According to GGA-PBEsol, a two-dimensional structure of Cr<sub>3</sub>S<sub>4</sub> (on the lattice of Cr3Se4) has a magnetic moment of 1.43 μB per atom.
According to GGA-PBEsol, trigonal ReWS<sub>4</sub> [P-3m1] (on the lattice of TaWS4) has a magnetic moment of 0.00 μB per atom.
According to GGA-PBE, tetragonal HfVN<sub>2</sub> [P4/mmm] (remark: not the ground state) has a magnetic moment of 0.38 μB per atom.
According to GGA-PBE, tetragonal Fe<sub>4</sub>Co<sub>3</sub>Pd [P4/mmm] has a magnetic moment of 2.09 μB per atom.
According to GGA-PBE, tetragonal Mg<sub>2</sub>MnIr<sub>5</sub>B<sub>2</sub> [P4/mbm] has a magnetic moment of 0.00 μB per atom.
According to r²SCAN, tetragonal AgNiRhF<sub>6</sub> [P4<sub>2</sub>nm] has a magnetic moment of 0.22 μB per atom.
According to GGA-PBE, trigonal NiCo<sub>5</sub>Pd<sub>2</sub> [P3m1] has a magnetic moment of 1.22 μB per atom.
According to WC, NiO [Fm-3m] has a magnetic moment of 0.84 μB per atom.
According to optB86b-vdW, RuFeAl2 [P4/mmm] (at 2 GPa) (remark: doubtful) has a magnetic moment of 0.20 μB per atom.
At the GGA-PBEsol level, orthorhombic Co<sub>2</sub>Pt<sub>3</sub>PdSi<sub>3</sub> [Amm2] (+0.75% uniaxial strain along [100]) shows a magnetic moment of 0.22 μB per atom.
According to r²SCAN, Na2Re2NiO7 [Cmcm] has a magnetic moment of 0.00 μB per atom.
At the GGA-PBE level, a two-dimensional structure of MnLa<sub>2</sub>Se<sub>2</sub>Te<sub>2</sub> shows a magnetic moment of 0.71 μB per atom.